First-principles data

Compound	Space group	Case	Theory	Remark	Result	measured
PdRh5	P-3m1	-	r2SCAN	-	calculated band-gap energy 0.00 eV	-
AgK2	P6/mmm	-	PBEsol	-	mean atomic volume 36.2 Å^3/atom	-
CdLi2SiS2Se2	C2	-	mBJ	-	hole effective mass (harmonic mean over directions) 1.614 m₀	-
Al6NP4As	P3m1	-	PBEsol	-	Voigt–Reuss–Hill shear modulus 37.06 GPa; Hill-averaged Young's modulus 97.81 GPa; elastic stiffness coefficient c11 134.1 GPa; elastic stiffness coefficient c12 75.87 GPa; elastic stiffness coefficient c13 51.68 GPa	-
RbKO6	C2/m	-	PBEsol	-	D(E) averaged from about 0.2 eV below to about 0.2 eV above EF 1.546 states/eV per atom	-
TaSi5C6	P-4m2	-	PBEsol	-	elastic stiffness coefficient c33 364.4 GPa; elastic stiffness coefficient c44 128.8 GPa; isotropic Poisson ratio (VRH) 0.262; aggregate compressional wave velocity VP 8.744 km/s; S-wave velocity of the polycrystalline material 4.969 km/s; θD^el 740.1 K	-
La6TiNbBi10	P-31m	+1% biaxial strain in the (0001) plane, other dimensions held	PET-OMAD-S (machine-learned potential)	-	elastic strain energy 2.170 meV/atom; average in-plane stress (tensile positive) 1.168 GPa	-
PdCo9Fe2	P3m1	-	MACE-MPA-0 (machine-learned potential)	-	lowest zone-center optical phonon frequency (negative if imaginary) 29.53 cm-1	-
LaMgSrBaTe4	P2/m	-	HSE06	-	θD^el 203.4 K	-
aluminium tetraoxycarbide (Al4CO4)	Cmc2_1	-1% [100] uniaxial strain	HSE06+BSE	-	R at 589 nm 9.792 %; n(589 nm) 1.911	unstrained Al4CO4 (orthorhombic): refractive index 2.01 (at 589 nm, greatest principal value)
Ir3Mn	I4/mmm	all spins aligned parallel	LDA	doubtful	mean atomic volume 13.1 Å^3/atom	-
SnSi5C6	R3	-	PET-OMAD-S (machine-learned potential)	-	mean atomic volume 11.2 Å^3/atom	-